Within DFT-PBEsol, an orthorhombic LaRhO3(301) slab (remark: may be polar) is found to have a surface formation energy of 1.47 J m-2. Within derived from HSE06, and from the study of doping limits (r2SCAN, against HSE06's band edges), Zn3Ga10Ge3P16 (P-43n, no. 218) is found to have a width of the Fermi-level window between the doping limits of 1.15 eV. a Ni3ZnGaAl(001) slab (Amm2, no. 38) was studied in DFT (r2SCAN), where its adsorption energy E_ads of H at the r2SCAN level equals -0.59 eV, its ΔE_CH3* (r2SCAN) equals 0.64 eV and its E_ads(H) − E_ads(CH3) (r²SCAN) equals -1.23 eV. PtV2O6 (C2/c, no. 15) was studied in r2SCAN+U, where its bulk modulus K equals 64 GPa. Within DFT (r2SCAN), Li2B3C2N (Cmcm) is found to have a modulus of elasticity in shear of 112 GPa and a Young modulus of 268 GPa. Within HSEsol, Mg7Be15In2Te24 (P1, no. 1) (treated as non-magnetic) is found to have a formation energy from the elements of -0.56 eV per atom. The (130) surface of CeZnZr3N6 (Cmc21) was studied in DFT (r2SCAN), where its surface formation energy equals 1.18 J m-2. Hf4Sn2C3 (P-3m1, no. 164) was studied in DFT (r2SCAN), where its total magnetic moment per atom equals 0.00 μB per atom. Within DFT (r2SCAN), NaLiY14Si16 (Pmm2, no. 25) is found to have a ρ of 4.12 g/cm3, a decomposition energy ΔE_d (compound minus competing phases) of 21 meV atom⁻¹, an atomisation energy per atom of 5.01 eV per atom and a DOS at E_F of 0.45 per eV per atom. Within DFT (r2SCAN), Ti3In2C2 (P-3m1, no. 164) is found to have a ρ of 6.27 g/cm3, a decomposition energy ΔE_d (compound minus competing phases) of 24 meV atom⁻¹, an atomisation energy per atom of 5.61 eV per atom and a DOS at E_F of 0.39 per eV per atom. Within DFT (r2SCAN), Ti4Ni2Pt3 (Cmmm, no. 65) is found to have a ρ of 11.45 g/cm3, a decomposition energy ΔE_d (compound minus competing phases) of 43 meV atom⁻¹, an atomisation energy per atom of 5.79 eV per atom and a DOS at E_F of 0.61 per eV per atom. Within RPBE, the (010) surface of La2Ni3 (Cmcm) is found to have a DFT-RPBE adsorption energy E_ad of molecularly adsorbed N2 of -1.15 eV. Within DFT (r2SCAN), the (10-10) surface of Ta2SiC (P63/mmc) is found to have a WF of 4.02 eV. Within DFT (r2SCAN), NaMnTe2 (P-3m1) (remark: the magnetic order is undecided) is found to have a total magnetic moment per atom of 1.00 μB per atom. Pd2Pt3 (R-3m, no. 166) was studied in DFT (r2SCAN), where its modulus of elasticity in shear equals 56 GPa and its Young modulus equals 155 GPa. The (111) surface of Cu2BeSiTe3Se (P1) was studied in DFT (r2SCAN) (remark: may be polar), where its surface formation energy equals 0.42 J m-2. NbPtSn (F-43m) was studied in DFT (r2SCAN), where its max. atomic moment equals 0.72 Bohr magnetons, its magnetic polarization J equals 0.19 T, its magnitude of the spin polarisation of the Fermi-level density of states equals 93 % and its energy by which FM order is favored over the best competing order equals 49 meV per magnetic atom. Within DFT (r2SCAN), CsPr3Ru4Ir4Si8 (P4/mmm, no. 123) is found to have a ρ of 8.42 g/cm3, a decomposition energy ΔE_d (compound minus competing phases) of 74 meV atom⁻¹ and a DOS at E_F of 0.39 per eV per atom. Co8Ge (I4/mmm) was studied in DFT (r2SCAN), where its formation energy from the elements equals 0.03 eV per atom. In2TeS (R3m, no. 160) was studied in the study of doping limits (r2SCAN+rVV10, against HSE06's band edges), where its p-type dopability limit above the valence band edge equals -0.30 eV. Li6InN3 (P-1, no. 2) was studied in r2SCANh, where its formation energy from the elements equals -0.42 eV per atom. Within r2SCAN+rVV10, Sn4TeSe7 (R3m) is found to have a formation energy from the elements of -0.39 eV per atom. Within DFT (r2SCAN), ScWC2 (P63/mmc) is found to have a modulus of elasticity in shear of 60 GPa and a Young modulus of 167 GPa. The neutral oxygen vacancy in TlY3O6 (Ia-3, no. 206) was studied in hybrid DFT (HSE06), where its change in total cell magnetization due to one vacancy equals 0.00 Bohr magnetons.